First-principles data

We ran HSEsol on Ru$_{2}$YSb$_{2}$ (space group I4/mmm) and found that its V/N is 20.2 Å3/atom.